We ran r²SCAN on Au₃Cu₅ [Cmmm] (at 9 GPa) and found that its longest Au bond length in the first coordination shell is 2.759 Å and its relative volume variation is -4.823 %.
We ran r2SCAN+D3(BJ) on Sb₃ScSe₂S₂Te₂ [Cm] and found that its conduction-band effective mass is 0.28 m_0.